Calculated properties

Task: estimate the DFT-r2SCAN result for RuPt (Pm3̄m, cubic).
Answer: density 16.62 g/cm³, mean distance to the nearest neighbour 2.679 Å, lattice constant a 3.093 Å and mean distance from the Pt site to its 8 nearest neighbours 2.679 Å

In experiments on UNI (P4/nmm), a = 3.99, c = 9.206 Å (PbFCl type).
Task: estimate the rVV10 result for UNI (P4/nmm, tetragonal).
Answer: density 8.566 g/cm³, mean distance to the nearest neighbour 2.669 Å, lattice constant a 3.947 Å, lattice constant c 9.432 Å and mean distance from the U site to its 4 nearest neighbours 2.285 Å

Experiment gives Li2SnF6 (P-31m) a = 4.95, c = 4.56 Å (α, Li2ZrF6 type, low-temperature phase).
Task: estimate the DFT-r2SCAN result for lithium hexafluorostannate (P3̄1m, trigonal).
Answer: density 4.309 g/cm³, mean distance to the nearest neighbour 1.988 Å, lattice constant a 4.909 Å, lattice constant c 4.553 Å and mean distance from the Sn site to its 6 nearest neighbours 1.987 Å

Task: estimate the DFT-HSE06 result for pyrochlore Lu2Zr2O7 (Fd-3m).
Answer: density 7.615 g/cm³, mean distance to the nearest neighbour 2.119 Å, lattice constant a 10.40 Å and mean distance from the Lu site to its 8 nearest neighbours 2.414 Å

Q: What does DFT-PBEsol give for InGaB2As4 (Amm2)?
A: The density is 5.543 g/cm³, the mean distance to the nearest neighbour is 2.230 Å, the lattice constant a is 3.688 Å, the lattice constant b is 7.400 Å, the lattice constant c is 11.11 Å and the mean distance from the As site to its first shell of neighbours is 2.218 Å.

Task: estimate the DFT-r2SCAN result for Ca2AlBiO6 (R3).
Answer: density 5.362 g/cm³, mean distance to the nearest neighbour 2.028 Å, lattice constant a 5.389 Å, lattice constant c 15.23 Å and mean distance from the Ca site to its first shell of neighbours 2.334 Å

Task: estimate the DFT-r2SCAN result for Co₂InB₂ (Cmmm, orthorhombic).
Answer: density 8.314 g/cm³, mean distance to the nearest neighbour 2.024 Å, lattice constant a 3.001 Å, lattice constant b 11.80 Å, lattice constant c 2.867 Å and mean distance from the Co site to its 6 nearest neighbours 2.126 Å

Task: estimate the DFT-r2SCAN result for BaMgTe₂ (R3̄m, rhombohedral).
Answer: density 5.031 g/cm³, mean distance to the nearest neighbour 3.168 Å, lattice constant a 4.582 Å, lattice constant c 22.70 Å and mean distance from the Ba site to its 6 nearest neighbours 3.455 Å

Task: estimate the DFT-r2SCAN result for ordered Mg₀.₂₅Zn₀.₇₅Se (Pmm2, orthorhombic).
Answer: density 4.718 g/cm³, mean distance to the nearest neighbour 2.468 Å, lattice constant a 4.051 Å, lattice constant b 8.119 Å, lattice constant c 5.739 Å and mean distance from the Se site to its 4 nearest neighbours 2.485 Å

Task: estimate the DFT-PBEsol result for CaSb₂SnO₆ (R3, rhombohedral).
Answer: density 5.274 g/cm³, mean distance to the nearest neighbour 2.055 Å, lattice constant a 5.916 Å, lattice constant c 15.53 Å and mean distance from the Sn site to its 6 nearest neighbours 2.102 Å

Task: estimate the DFT-r2SCAN result for ordered Sc₀.₅In₀.₂₅Ga₀.₂₅N (Cmmm, orthorhombic).
Answer: density 6.052 g/cm³, mean distance to the nearest neighbour 2.201 Å, lattice constant a 6.336 Å, lattice constant b 9.086 Å, lattice constant c 3.150 Å and mean distance from the Ga site to its 6 nearest neighbours 2.181 Å

Task: estimate the DFT-r2SCAN result for CsIn3Br4 (Cmmm).
Answer: density 4.189 g/cm³, mean distance to the nearest neighbour 3.350 Å, lattice constant a 9.618 Å, lattice constant b 13.62 Å, lattice constant c 4.825 Å and mean distance from the Cs site to its 6 nearest neighbours 3.518 Å

Measurements on SiP (Cmc21) find a density of 2.4 g/cm³ (powder).
Task: estimate the r2SCAN+rVV10 result for silicon monophosphide (R3m, rhombohedral).
Answer: density 2.385 g/cm³, mean distance to the nearest neighbour 2.262 Å, lattice constant a 3.515 Å, lattice constant c 23.06 Å and mean distance from the Si site to its 4 nearest neighbours 2.287 Å

Task: estimate the DFT-PBEsol result for Cd₄SnSSe₄ (R3m, rhombohedral).
Answer: density 6.767 g/cm³, mean distance to the nearest neighbour 2.798 Å, lattice constant a 3.998 Å, lattice constant c 48.73 Å and mean distance from the Cd site to its 6 nearest neighbours 2.809 Å

Q: What does DFT-r2SCAN give for CaCo₂Ge₂ (Fmmm, orthorhombic)?
A: The density is 6.323 g/cm³, the mean distance to the nearest neighbour is 2.468 Å and the mean distance from Ca to its 16 nearest neighbours is 3.167 Å.

Q: What does DFT-PBEsol give for SrPbP (P4/nmm, tetragonal)?
A: The density is 6.202 g/cm³, the mean distance to the nearest neighbour is 2.698 Å, the lattice constant a is 4.377 Å, the lattice constant c is 9.108 Å and the mean distance from the Pb site to its first shell of neighbours is 2.546 Å.